DFT results

HSE06 run on CoMnIO6 (P-31c) finished: calculated least direct gap = 3.42 eV, calculated band gap with spin-orbit coupling = 3.37 eV
r²SCAN+rVV10 run on C7H8Br2Pd (Pnma) finished: mean electron mass = 1.90 electron masses